Computed values

At the DFT-PBEsol level, Na3SH (Pm-3m) shows a formation energy from the elements of -0.68 eV atom⁻¹.
According to AM05, In3Ga5Sb8 (R3m) (remark: doubtful: it includes the strain energy of another functional's geometry) has a formation energy from the elements of -0.10 eV atom⁻¹.
According to HSE06+D3(BJ), Mo2ReS5Te (Cm) has a formation energy from the elements of -0.75 eV atom⁻¹.
According to r²SCAN-L, MoSiC2 (R3m) (remark: doubtful: it includes the strain energy of another functional's geometry) has a formation energy from the elements of 0.22 eV atom⁻¹.
At the rev-vdW-DF2 level, ordered Sr0.5Ca0.5N6 (F222) shows a formation energy from the elements of -0.25 eV atom⁻¹.
At the r²SCAN+SOC level, Au2SiSe3 (Imm2) shows a formation energy from the elements of -0.07 eV atom⁻¹.
According to BLYP, RuPt4 (I4/m) (remark: doubtful: it includes the strain energy of another functional's geometry) has a formation energy from the elements of 0.10 eV atom⁻¹.
According to DFT-HSE06, AuPd4 (I4/mmm) has a formation energy from the elements of -0.03 eV atom⁻¹.
According to DFT-PBEsol, Ca2Pd2CoNiP4 (C222) has a formation energy from the elements of -0.87 eV atom⁻¹.
According to DFT (LDA), LaPdGe2Si (I4mm) has a formation energy from the elements of -0.77 eV atom⁻¹.
According to DFT-HSE06, PtAl4Sn (P4/mmm) has a formation energy from the elements of -0.46 eV atom⁻¹.
At the MS-PBEl level, HfZnNiAl (F-43m) shows a formation energy from the elements of -0.44 eV atom⁻¹.
At the r²SCAN+rVV10+SOC level, ordered PbSe0.25S0.5Te0.25 (C2/m) shows a formation energy from the elements of -0.53 eV atom⁻¹.
According to DFT-HSE06, PbGe2 (I4_1/amd) (remark: doubtful: it includes the strain energy of another functional's geometry) has a formation energy from the elements of 0.23 eV atom⁻¹.
At the DFT-r2SCAN level, LaVO4 (I4_1/a) (remark: doubtful: it includes the strain energy of another functional's geometry) shows a formation energy from the elements of -3.27 eV atom⁻¹.
At the DFT-PBEsol level, MgZn2Se3 (Pmn2_1) shows a formation energy from the elements of -0.84 eV atom⁻¹.
At the DFT (LDA) level, hR24-WB3 (R-3m) shows a formation energy from the elements of -0.33 eV atom⁻¹.
According to r²SCAN+SOC, Sr4TeSI2 (P2/m) has a formation energy from the elements of -1.81 eV atom⁻¹.
At the DFT-r2SCAN level, TiTa2Nb2 (C2/m) shows a formation energy from the elements of 0.02 eV atom⁻¹.
According to DFT-PBEsol, SbBiTeSe2 (Cm) (remark: doubtful: it includes the strain energy of another functional's geometry) has a formation energy from the elements of -0.24 eV atom⁻¹.
At the DFT-r2SCAN level, LaNi2PC (Cmcm) shows a formation energy from the elements of -0.50 eV atom⁻¹.
At the PET-MAD-S 1.6 (machine-learned potential) level, BaF2 (P-62m) shows a formation energy from the elements of -4.20 eV atom⁻¹. As measured, BaF2 (Fm-3m) has a formation enthalpy of -1200 kJ/mol (298 K).
According to DFT-HSE06, LaTi2Ge4 (I4/mmm) (remark: doubtful: it includes the strain energy of another functional's geometry) has a formation energy from the elements of -0.51 eV atom⁻¹.
At the rMS-RPBEl level, Co5As (Cmmm) (remark: doubtful: it includes the strain energy of another functional's geometry) shows a formation energy from the elements of -0.01 eV atom⁻¹.
According to DFT-PBEsol, NbMo4Pt2Ru (P-4m2) has a formation energy from the elements of -0.20 eV atom⁻¹.
At the r²SCAN+D3(BJ)-ATM level, KAlSnO4 (I-4) shows a formation energy from the elements of -2.26 eV atom⁻¹.
According to DFT-PBEsol, LiSrN (P4_2/mmc) has a formation energy from the elements of -0.59 eV atom⁻¹.
At the DFT-r2SCAN level, BeCdSn2Bi4 (I-4) shows a formation energy from the elements of 0.12 eV atom⁻¹.
According to DFT-r2SCAN, TaIrSi2 (Pmc2_1) has a formation energy from the elements of -0.30 eV atom⁻¹.
According to DFT-PBEsol, Ta2Ti3VC3 (P3m1) has a formation energy from the elements of -0.61 eV atom⁻¹.
At the LAK level, ZrAgZn (P-6m2) shows a formation energy from the elements of -0.06 eV atom⁻¹.
At the SOGGA level, BeCu2GeSe3S (Cm) shows a formation energy from the elements of -0.36 eV atom⁻¹.